DFT results

According to r2SCAN+rVV10, HBr adsorbed on the clean Nb(110) surface (intact molecule, surface coverage 0.81 nm^-2) (remark: at best metastable, as a reacted form is lower in r2SCAN+rVV10) has a min. d(Br–Nb), adsorbate Br to surface Nb of 2.81 Å and a largest-magnitude change in Br-H bond length on adsorption (signed) of 0.030 Å.